Simulation summary

According to r2SCAN, a Si vacancy with added H near the interface of SiO2 on Si(001) (model 3) (3.4 Å into the Si from interface 1) (remark: one site in one model; shallow levels aren't counted; includes a wider rearrangement of the stack; its rebonding leaves an atom further out short of a bond) has a stable charge with the Fermi level at the VBM of Si of 0.00 e. At the TASK level, a silicon vacancy close to the Si(001)/Si$_4$O$_5$N$_2$ interface (7.7 Å into the Si from interface 1, at a site bonded to 4 Si) (remark: one site in one model; shallow levels aren't counted; a broken-symmetry spin state) shows a stable charge with the Fermi level at the VBM of Si of 0.00 e and a stable charge with the Fermi level at the CBM of Si of -2 e. According to HISS, B on Si's site with added H near the interface of HfO2 on Si(001) (0.0 Å into the amorphous HfO2 from interface 1, the upper (001) face of Si against HfO2) (remark: one site in one model; shallow levels aren't counted; the passivant doesn't stay bonded at the defect; includes a wider rearrangement of the stack) has a stable charge with the Fermi level at the VBM of Si of 2 e and a stable charge with the Fermi level at the CBM of Si of 0.00 e. At the HSE06 level, an O vacancy near the interface of ZrO$_2$/SiO$_2$ on the (001) surface of Si (3.7 Å into amorphous ZrO$_2$ from interface 3 (the second SiO$_2$/ZrO$_2$ interface), site bonded to 3 Zr) (remark: one site in one model; shallow levels aren't counted; a lower structure may be missing) shows a stable charge with the Fermi level at the VBM of Si of 2 e and a stable charge with the Fermi level at the CBM of Si of 0.00 e. According to TASK, a silicon vacancy close to the Si(001)/Si$_2$N$_2$O interface (7.8 Å into the Si from interface 1, at a site bonded to 4 Si) (remark: one site in one model; shallow levels aren't counted; a nearby site is lower; a lower state of another sort isn't counted) has a stable charge with the Fermi level at the VBM of Si of 0.00 e and a stable charge with the Fermi level at the CBM of Si of -2 e. According to TASK, interstitial H near the interface of Si3N4 on Si(111) (0.1 Å into the amorphous Si3N4 from interface 2, bonded to 1 N at charge +1, bonded to 1 Si at charge -1) (remark: one site in one model; shallow levels aren't counted) has a stable charge with the Fermi level at the VBM of Si of 1 e and a stable charge with the Fermi level at the CBM of Si of -1 e.